Mn2AsPSe8 in P-1
functional: HSE06
remark: doubtful: it includes the strain energy of another functional's geometry
E_mix (ref. MnAsSe4 and MnPSe4, both C2/m): 0.375 meV/atom